formula & space group & case & theory & remark & result & lab value \\
\hline
cubic intermetallic Au$_3$Cd & No. 225 & - & r2SCAN meta-GGA & - & formation energy from the elements -0.12 eV per atom & - \\
trigonal tantalum molybdenum sulfide (Ta$_4$MoS$_8$) & No. 164 & +1.5% [0001] uniaxial strain & PBE+D3(BJ) & - & average Poisson strain -0.063 % & - \\
LiAg3Rh2O6 & C2/m & +4.5% uniaxial strain along [001], other dimensions held & GGA-PBE & - & calculated band gap 0.00 eV & - \\
trigonal CdZn$_2$Mg$_3$S$_3$Se$_3$ & No. 157 & -1.2% [0001] uniaxial strain & PBEsol+U & - & CBM effective mass 0.16 mₑ & - \\
cubic barium titanium oxide & - & -3% [111] uniaxial strain & GW (G₀W₀@PBE) & - & calculated lowest direct bandgap 2.976 eV & unstrained BaTiO3 (Pm-3m): band gap = 3.41 eV (thermal gap from high-temperature equilibrium conductivity (above 600 C), conductivity minimum vs PO2) \\
tetragonal YNbO$_4$ (yttrium orthoniobate) & No. 113 & - & MACE-MPA-0 (machine-learned potential) & without LO-TO splitting & highest-frequency Γ mode without LO–TO splitting 768 cm⁻¹ & YNbO4 (M fergusonite (monoclinic), C2/c): highest zone-centre phonon = 832 cm⁻¹ (Raman-active modes only, Raman spectroscopy) \\
In2NP & R3m & - & r2SCAN meta-GGA & - & mean atomic volume 20.4 A^3/atom & - \\
AlBNAs & Cm & - & r2SCAN+rVV10 & - & formation energy from the elements -0.40 eV per atom & - \\
tetragonal CuAlTe$_2$ (copper aluminum telluride) & No. 122 & +2.4% strain along the [110] axis, no transverse cell relaxation & GGA-PBE & - & elastic strain energy 4.138 meV per atom; longitudinal stress in uniaxial tension (+) or compression (−) 1.982 GPa & - \\
cubic Ga$_4$PN$_3$ & No. 215 & - & GGA-PBE & - & mean atomic volume 13.8 A^3/atom & - \\
KScSTe & Pmm2 & - & revPBE & doubtful & CBM effective mass 4.87 mₑ & - \\
rhombohedral indium gallium sulfide (InGaS$_2$) & No. 160 & - & MACE-MPA-0+D3(BJ) (machine-learned potential) & - & c$_{44}$ 15.69 GPa & - \\